Formula, Space group, System, Method, Remark, Result
Hf2Zr6AsP7, P4/mmm, well-separated dopants, optB86b-vdW, -, DOS near E_F (about ±0.4 eV) 0.457 states/eV per atom
MnB4, Pnnm, -, hybrid DFT (HSE06), -, DOS near E_F (about ±0.4 eV) 0.063 states/eV per atom; spin polarization near the Fermi level -15.59 %; maximum site-projected spin moment 0.791 Bohr magnetons
NbNiGe, Pnma, -, DFT (LDA), -, DOS near E_F (about ±0.4 eV) 0.628 states/eV per atom
SnSi3, Pm, "Sn-site Bi (site 3 of 3), 1 in every 6 substituted", TASK, -, DOS near E_F (about ±0.4 eV) 0.169 states/eV per atom
PtTiNb2S8, P3m1, -, rVV10, -, DOS near E_F (about ±0.4 eV) 0.418 states/eV per atom
Mn6Al11Tl, P-1, well-separated dopants, DFT (r2SCAN), not the ground state, DOS near E_F (about ±0.4 eV) 0.471 states/eV per atom; spin polarization near the Fermi level -27.60 %; total magnetic moment per cell 30.25 Bohr magnetons; maximum site-projected spin moment 3.001 Bohr magnetons; energy of the pair relative to the two isolated defects -0.079 eV
ScTeSe, Cmcm, "Te-site P, doped with 25% phosphorus", DFT (LDA), -, DOS near E_F (about ±0.4 eV) 0.243 states/eV per atom
Ag5InSn, P4/mmm, "Sn-site Sb, 1 in every 4 substituted", SCAN+rVV10, -, DOS near E_F (about ±0.4 eV) 0.335 states/eV per atom
Sr2Rh4Sn3Bi, P-4m2, "neutral Sr monovacancy, 30-atom host supercell", DFT (LDA), -, DOS near E_F (about ±0.4 eV) 0.599 states/eV per atom
Y2Sc2BiTe3, Cmmm, -, DFT-PBEsol, -, DOS near E_F (about ±0.4 eV) 0.614 states/eV per atom; Hill shear modulus 30.02 GPa; Hill-averaged Young's modulus 78.29 GPa; frequency of the highest optical mode at Γ in the computed cell 194.5 cm^-1; Sc4BiTe3–Y4BiTe3 mixing energy (Cmmm endmembers as reference) 23.18 meV atom⁻¹; ν_VRH 0.304
Sc5In2Al, I4/mmm, -, r2SCAN+SOC, -, DOS near E_F (about ±0.4 eV) 1.082 states/eV per atom
LaPtAs, P6_3/mmc, "neutral La monovacancy (site 1 of 2), 36-atom host supercell", hybrid DFT (HSE06), -, DOS near E_F (about ±0.4 eV) 0.235 states/eV per atom
AgCu2, Fd-3m, "neutral Ag on the Cu site, 48-atom host supercell", DFT (r2SCAN), -, DOS near E_F (about ±0.4 eV) 0.275 states/eV per atom
ZrMoCN, P3, "neutral Mo on the Zr site (3-fold site), 36-atom host supercell", hybrid DFT (HSE06), -, DOS near E_F (about ±0.4 eV) 0.289 states/eV per atom
Ba3SrIr4, Pm, -, optB88-vdW, -, DOS near E_F (about ±0.4 eV) 0.562 states/eV per atom
PdCuZn2, P4/mmm, -, hybrid DFT (HSE06), doubtful: it relaxed to a cell whose proportions differ from the given one's by over 8%, DOS near E_F (about ±0.4 eV) 0.281 states/eV per atom
Hf3TaN4, Pmm2, "Hf-site Ti (site 2 of 3), 1 in every 12 substituted", DFT-PBEsol, -, DOS near E_F (about ±0.4 eV) 0.324 states/eV per atom
Ti5Te4, I4/m, "Br substituting for Te, 1 in 12", r2SCAN+rVV10, -, DOS near E_F (about ±0.4 eV) 0.804 states/eV per atom
Nb5Fe4Si4, I4/m, "neutral Si monovacancy, 26-atom host supercell", DFT (r2SCAN), -, DOS near E_F (about ±0.4 eV) 0.577 states/eV per atom; spin polarization near the Fermi level -2.55 %; total magnetic moment per cell 18.5 Bohr magnetons; maximum site-projected spin moment 2.642 Bohr magnetons
pyrite-type ruthenium(IV) oxide, -, "Ru-site Rh, 1 in every 8 substituted", hybrid DFT (HSE06), -, DOS near E_F (about ±0.4 eV) 0.236 states/eV per atom
Co3AlSi5, C2/c, -, DFT-PBEsol, -, DOS near E_F (about ±0.4 eV) 0.481 states/eV per atom; Hill shear modulus 62.53 GPa; Hill-averaged Young's modulus 168.1 GPa; ν_VRH 0.344; longitudinal wave speed c_L in a polycrystal 7.292 km/s; polycrystalline transverse sound velocity 3.553 km/s
Zr2S3, R-3, "neutral Zr monovacancy (site 1 of 3), 40-atom host supercell", hybrid DFT (HSE06), -, DOS near E_F (about ±0.4 eV) 0.308 states/eV per atom
WMo2VSe8, P3m1, "Mo-site Bi (site 2 of 2), 1 in every 6 substituted", DFT-PBEsol, -, DOS near E_F (about ±0.4 eV) 0.254 states/eV per atom; spin polarization near the Fermi level -13.08 %; total magnetic moment per cell 2.533 Bohr magnetons; maximum site-projected spin moment 1.134 Bohr magnetons
FeCo2Ni2, I4mm, "Co-site Au (next to 8 Co and 4 Fe), 1 in every 18 substituted", r2SCAN+rVV10, -, DOS near E_F (about ±0.4 eV) 0.855 states/eV per atom; spin polarization near the Fermi level -66.24 %; total magnetic moment per cell 68.58 Bohr magnetons; maximum site-projected spin moment 2.965 Bohr magnetons
Pd3Se4, R-3m, "Se-site Te (site 1 of 2), 1 in every 16 substituted", HSE06+D3(BJ), -, DOS near E_F (about ±0.4 eV) 0.300 states/eV per atom
Zr4PtCu, P4/mmm, "Pt-site Co, 1 in every 4 substituted", hybrid DFT (HSE06), -, DOS near E_F (about ±0.4 eV) 0.528 states/eV per atom; spin polarization near the Fermi level -1.20 %; total magnetic moment per cell 1.207 Bohr magnetons; maximum site-projected spin moment 1.874 Bohr magnetons
In4TeS, C2/m, -, MS-B86bl, -, DOS near E_F (about ±0.4 eV) 0.316 states/eV per atom
FeNbF6, Fm-3m, -, DFT-PBEsol, -, DOS near E_F (about ±0.4 eV) 0.566 states/eV per atom; spin polarization near the Fermi level -98.70 %; maximum site-projected spin moment 3.456 Bohr magnetons
RhPd3, I4/mmm, "Pd-site Co (site 1 of 2), 1 in every 24 substituted", DFT-PBEsol, -, DOS near E_F (about ±0.4 eV) 1.576 states/eV per atom; spin polarization near the Fermi level -5.06 %; total magnetic moment per cell 10.9 Bohr magnetons; maximum site-projected spin moment 2.117 Bohr magnetons
Hf3Zr2C4N, R-3m, "S substituting for N, 1 in 4", MGGAC, -, DOS near E_F (about ±0.4 eV) 0.181 states/eV per atom
NbSnS3Se, Pm, -, DFT (LDA), -, DOS near E_F (about ±0.4 eV) 0.368 states/eV per atom
LaRuSn, C2/m, "neutral interstitial Ru, 36-atom host supercell", rev-vdW-DF2, -, DOS near E_F (about ±0.4 eV) 0.598 states/eV per atom